Calculated properties

* LiFeF₄ in Cmmm, orthorhombic, (100)-oriented surface, 9.7-Å-thick slab: DFT-PBE (remark: not the ground state) net spin moment 0.78 μ_B/atom
* Fe2Co3Ga in P4/mmm, (110) surface, 8.0 Å film: DFT-PBEsol net spin moment 1.59 μ_B/atom
* CoPt₃Ni₂ in P4/mmm, tetragonal, (110)-oriented surface, 5.7-Å-thick slab: DFT-PBEsol (remark: doubtful) net spin moment 0.72 μ_B/atom
* Ti₃Cr₂N₅ in C2/m, monoclinic: DFT-PBE net spin moment 0.38 μ_B/atom